We ran r²SCAN on SrBiSbO6 in P312 (at 20 GPa) and found that its average electron effective mass is 0.44 mₑ.

We ran GGA-PBE on V₃ReS₄Se₄ in P6̄m2 and found that its density of states N(E) averaged over approximately EF ± 0.4 eV is 0.534 states/eV per atom, its DOS spin polarization near EF is -10.96 % and its maximum site-projected spin moment is 1.064 μB.

We ran PBE0 on GeHfO4 in P21 and found that its calculated direct band gap is 6.601 eV.

When Sc₃Y₂N₅ in C2/m is calculated with MACE-MPA-0 (machine-learned potential), the volume per atom is 13 Å³ per atom.